Crystal  Space group  Case  Method  Remark  Result  measured
trigonal YSc2N3  P-3m1  -  PW91  -  DOS near EF (about ±0.2 eV) 0.019 states/eV per atom  -
tetragonal TlAgTe2  I-4m2  -  DFT-PBEsol  -  DOS near EF (about ±0.2 eV) 0.353 states/eV per atom; mean Fermi speed 8.544 10⁵ m/s  -
rhombohedral ZnGaAlO4  R3m  -  DFT-PBE  -  volume 10.7 Å3/atom  -
monoclinic Zn2CdMgTe4  Cm  +0.75% biaxial strain in the (001) plane  DFT (r2SCAN)  -  calculated smallest direct gap 1.613 eV  -
Sc4BN5  C2/m  -  DFT-PBE  doubtful: the gap is so narrow that the bands may be crossed or inverted  calculated smallest direct gap 0.953 eV  -
monoclinic InAg  C2/m  -  SCAN  -  DOS near EF (about ±0.2 eV) 0.346 states/eV per atom; mean Fermi speed 11.42 10⁵ m/s  -
jadeite (AlNaSi2O6)  -  +1.5% biaxial strain in the (001) plane, other dimensions held  HSE06@PBE  -  calculated E_gap 7.16 eV  -
rhombohedral PbMnSTe  R3m  -  MACE-MPA-0 (machine-learned potential)  not the ground state; doubtful: it relaxed to a cell whose proportions differ from the given one's by over 8%; without LO-TO splitting  ω_max(Γ) 280 cm⁻¹  -
monoclinic Mo4WS10  Cm  +1% biaxial strain in the (100) plane  PBE+D3(BJ)  -  hole eff. mass (directional harmonic avg.) 0.660 m_e; elastic strain energy 1.694 meV/atom; half-trace of the in-plane stress tensor (compression negative) 1.741 GPa  -
monoclinic WSnO5  Pm  -3.6% uniaxial strain along [001], other dimensions held  SevenNet-l3i5 (machine-learned potential)  -  elastic strain energy 10.55 meV/atom; uniaxial stress σ (positive in tension) -6.693 GPa  -
WN  P63mc  -  DFT-PBEsol  -  DOS near EF (about ±0.2 eV) 0.670 states/eV per atom; mean Fermi speed 4.043 10⁵ m/s  -
hawleyite (CdS)  -  -  DFT (LDA)  -  calculated smallest direct gap 0.857 eV  band gap = 2.5 eV (cubic, 298 K)
In2O3  C2/m  -  WC  -  calculated E_gap 0.89 eV  In2O3 (Ia-3): band gap = 2.8 eV (indirect)
Co4Ag  C2  -  DFT-PBEsol  -  d_min(Co–first shell) 2.348 Å; longest center-to-vertex distance in the Co coordination polyhedron 2.961 Å  -
rhombohedral SnPbSeTe  R3m  at 3 GPa  PET-OMAD-S (machine-learned potential)  -  volume 28.1 Å3/atom  -
tetragonal Cd5S2Se2Te  I-4m2  +1.5% biaxial strain in the (100) plane, other dimensions held  Stillinger-Weber (force field)  -  elastic strain energy 4.850 meV/atom; half-trace of the in-plane stress tensor (compression negative) 1.825 GPa  -